Simulation summary

| compound | symmetry | method | ΔHf [eV/atom] |
|---|---|---|---|
| AgCuF3 | P-1 | r2SCAN | -1.58 |